HSE gives Ba2RuInO6 [Fm-3m] ((111) plane strained biaxially by +1%) (remark: not the ground state) a lowest zone-centre optic mode frequency (negative when imaginary) of 59.94 cm-1. GGA-PBEsol gives MgZr2Rh [P4mm] (at 4.5 gigapascals) a lowest zone-centre optic mode frequency (negative when imaginary) of 134.9 cm-1. GGA-PBEsol predicts that CsGaSbH [P3m1] has a lowest zone-centre optic mode frequency (negative when imaginary) of 62.54 cm-1. PET-OMat-S (machine-learned potential) gives TiWPtAl5 [Pmm2] a lowest zone-centre optic mode frequency (negative when imaginary) of 83.13 cm-1. GGA-PBEsol gives BaCaOTe [P63mc] a lowest zone-centre optic mode frequency (negative when imaginary) of 46.29 cm-1, an average electronic part of the relative permittivity of 4.761, a n_avg (long-wavelength limit, mean over directions) of 2.182 and a birefringence (n_e − n_o) of -0.034. HSE predicts that MoPtAl2 [P4/mmm] ((001) plane strained biaxially by -2%) has a lowest zone-centre optic mode frequency (negative when imaginary) of 93.81 cm-1. r²SCAN gives Zn6S2TeSe3 [P1] (+0.75% uniaxial deformation along [001]) a lowest zone-centre optic mode frequency (negative when imaginary) of 56.93 cm-1, an average electronic part of the relative permittivity of 6.375 and a n_avg (long-wavelength limit, mean over directions) of 2.525. GGA-PBEsol gives cristobalite-type BAsO4 ((110) plane strained biaxially by -2.4%) a lowest zone-centre optic mode frequency (negative when imaginary) of 204.3 cm-1, a κ_l,avg (300 K) of 33.66 W/m-K, a κ_L perpendicular to c at 300 K of 35.80 W/m-K, a c-axis κ_lat at 300 K of 29.39 W/m-K and an average lattice thermal conductivity of the isotopically pure crystal at 300 K of 33.75 W/m-K.